Crystal, Case, Functional, Remark, Result
"initially bare Mo(110), after adsorbing 7.2 S per nm²", 0.84 nm² cell, r2SCAN+rVV10, from a provisional projection, "pre-modification mean ICOHP of the Mo-Mo back bonds that survive, at surface Mo that becomes bonded to 1 added S -2.27 eV; average back-bond ICOHP to Mo after surface modification (unbroken bonds, surface Mo with 1 added S) -2.07 eV"
"1L MoS2, adsorbed hydrogen at an areal density of 11.5 atoms/nm²", cell area 1.40 nm², r2SCAN+rVV10, "a rebuilt layer, which a real surface needn't reach; from a provisional projection", "mean ICOHP of the intact S–Mo back bonds before modification, for surface S bonded to 1 H of the added atoms -3.46 eV; post-modification mean ICOHP of surviving back bonds to Mo at surface S bonded to 1 added H -2.64 eV"